Crystal  Symmetry  Functional  Remark  Elastic constant C44 [GPa]  Poisson's ratio (Hill average)  Longitudinal speed of sound in a polycrystal [km/s]  Transverse speed of sound in a polycrystal [km/s]  Elastic Debye temperature [K]
antiperovskite Mg3NBi  -  LDA  -  73.28  0.196  5.351  3.292  422.8
Pd-Co-Sn compound PdCo2Sn4  R-3m, #166  SevenNet-0 (machine-learned potential)  -  43.96  0.372  4.303  1.944  242.8
Ba2Li3Ge  R-3m  PET-MAD-S 1.6 (machine-learned potential)  doubtful: it relaxed to a cell whose proportions differ from the given one's by over 8%  7.76  0.273  2.990  1.672  180.3
Sr-Mg-Cd compound Sr10MgCd  I4/mmm, #139  MACE-MPA-0 (machine-learned potential)  -  11.69  0.249  3.001  1.734  157.4